Calculated properties

When MoRu2Ni in P-6m2 is calculated with HSEsol, the Debye characteristic temperature from elastic data is 465.0 K.
We ran PBEsol on MgZn6O7 in R3m and found that its Debye characteristic temperature from elastic data is 407.2 K.
When Y5Pb2O12 in C2/m is calculated with PBEsol, the Debye characteristic temperature from elastic data is 387.2 K.
We ran PBEsol on HfZrZnGa in I-4m2 and found that its Debye characteristic temperature from elastic data is 295.0 K.
When ordered SrGe2Sb1.5As0.5 in Cm is calculated with r2SCAN, the Debye characteristic temperature from elastic data is 251.2 K.
We ran HSE06 on MgPt2In in I4/mmm and found that its Debye characteristic temperature from elastic data is 289.1 K.
When SrAg2SiSTe3 in Cm is calculated with PBEsol, the Debye characteristic temperature from elastic data is 141.8 K.
When Mg4BiPN6 in Cm is calculated with PBEsol, the Debye characteristic temperature from elastic data is 522.6 K.
When Al5PSb4 in R3m is calculated with PBEsol, the Debye characteristic temperature from elastic data is 305.9 K.
When ordered Sr0.5Ca0.5Sc2O4 in F-43m is calculated with MACE-MPA-0+D3(BJ) (machine-learned potential), the Debye characteristic temperature from elastic data is 457.0 K.
We ran PET-OMAD-S (machine-learned potential) on Na8SeO3 in Pm-3m and found that its Debye characteristic temperature from elastic data is 374.7 K.
When ordered Zr2In0.5Ga0.5 in C2/m is calculated with PBEsol, the Debye characteristic temperature from elastic data is 320.1 K.
When Ti2NbIn in P4/mmm is calculated with PBEsol, the Debye characteristic temperature from elastic data is 354.2 K.
When RbAsTe2 in R3m is calculated with PBEsol, the Debye characteristic temperature from elastic data is 189.5 K.
We ran LDA on MgGa2SnN4 in Pmm2 and found that its Debye characteristic temperature from elastic data is 535.2 K.
We ran rVV10 on Na3Ca3AsSb2 in P-62m and found that its Debye characteristic temperature from elastic data is 292.9 K.
When In3B3As4Sb2 in P3m1 is calculated with PBEsol, the Debye characteristic temperature from elastic data is 240.3 K.
When CdSiPBi in I212121 is calculated with PET-OMat-S (machine-learned potential), the Debye characteristic temperature from elastic data is 206.7 K.
We ran PBEsol on IrGaAl2 in Cmcm and found that its Debye characteristic temperature from elastic data is 391.3 K.
We ran PBEsol on RbTlPb2Cl6 in R3 and found that its Debye characteristic temperature from elastic data is 115.8 K.
When CsLaTe2 in R-3m is calculated with PBEsol, the Debye characteristic temperature from elastic data is 158.3 K.
When BaYTe2F in P4/mmm is calculated with PBEsol, the Debye characteristic temperature from elastic data is 235.9 K.
When CsLu2F7 in Cmmm is calculated with PBEsol, the Debye characteristic temperature from elastic data is 304.7 K.
We ran HSE06 on Mg2RuIn3 in R-3m and found that its Debye characteristic temperature from elastic data is 280.7 K.